{"compound": "hexagonal SrCd3Al2", "space_group": "P6/mmm", "system": "in the unit cell of SrAg3Al2", "method": "HSE06", "N(E) within ~0.2 eV of EF [states/eV per atom]": 0.234, "arithmetic mean of the Voigt and Reuss shear moduli [GPa]": 40.44, "polycrystalline Young's modulus (Hill) [GPa]": 104.1, "elastic modulus C11 [GPa]": 130.4, "elastic modulus C12 [GPa]": 44.90, "elastic modulus C13 [GPa]": 56.07}
{"compound": "Hf3IrPdIn3", "space_group": "P-6", "system": "+2% biaxial strain in the (11-20) plane", "method": "r2SCAN", "N(E) within ~0.2 eV of EF [states/eV per atom]": 0.356, "mean in-plane stress σ∥ (positive = tensile) [GPa]": 3.563}